formula	symmetry	case	theory	result
NaLaNiCuAs2	P-6m2, hexagonal	-1.6% biaxial strain parallel to (0001)	PET-OMat-S (machine-learned potential)	energy relative to the unstrained cell 6.183 meV/atom; mean in-plane stress, positive in tension -3.094 GPa
ZrCu2Pb	P63/mmc, hexagonal	-	OFR2	energy of formation -0.1 eV/atom